Simulation summary

## BFeNb in P6̄2m
PBEsol results
remark: doubtful
near-EF spin polarization: -0.49 %
largest local spin magnetic moment μ_spin: 0.048 μ_B

## SiGe in R-3m, +2% biaxial strain in the (10-10) plane
LDA results
minimum optical phonon frequency ω_min at the Γ point (imaginary modes negative): 85.69 cm-1

## PtAu in P-6m2
MS2 results
density of states within about 0.2 eV of the Fermi energy: 0.511 states/eV per atom
average electron speed at the Fermi level: 7.242 10⁵ m/s

## S₂W in P6₃/mmc, ε_biax = +1% in the (0001) plane
GFN1-xTB (tight binding) results
E(ε) − E(0): 2.479 meV/atom
mean in-plane stress σ∥ (positive = tensile): 2.295 GPa

## Sn2Si4CGe5 in P1
PET-OMAD-S (machine-learned potential) results
elastic Debye temperature θD: 351.9 K

## AuAg3In2 in P-6m2
r²SCAN results
density of states within about 0.2 eV of the Fermi energy: 0.218 states/eV per atom

## PtPdNi2Ge4 in Pm
PBEsol results
density: 10.04 g/cm3
mean nearest-neighbour distance: 2.412 Å
lattice constant a: 5.538 Å
unit-cell parameter b: 3.555 Å
c: 5.958 Å
angle β between the conventional lattice vectors a and c: 90.03 deg

## AsGa₂InSb₂ in Cm
MACE-MPA-0+D3(BJ) (machine-learned potential) results
elastic Debye temperature θD: 219.0 K